Computed values

rhombohedral BiSn2Sr (R-3m, no. 166), (10-17) face | r²SCAN+rVV10 | surface energy 0.57 J/m²
orthorhombic ordered In0.5Ga0.5S (Pmn21, no. 31), (010) face | r²SCAN+rVV10 | surface energy 0.55 J/m²
orthorhombic NiLa2P (Cmcm, no. 63), (010) face, spin-restricted | LDA | surface energy 0.74 J/m²
SnSi9 (C2/m), (150) surface | r²SCAN | surface energy 1.24 J/m²
Zr2S (P63/mmc), (10-10) surface | r²SCAN+rVV10 | surface energy 1.90 J/m²
tetragonal NiAcC2 (P4/nmm, no. 129), (110) face, spin-restricted | r²SCAN | surface energy 0.42 J/m²
monoclinic CoEr3I3 (P21/m, no. 11), (10-1) face, spin-restricted | r²SCAN+rVV10 | surface energy 0.26 J/m²
tetragonal PdCs8I6 (I4/mmm, no. 139), (100) face | r²SCAN+rVV10 | surface energy 0.21 J/m²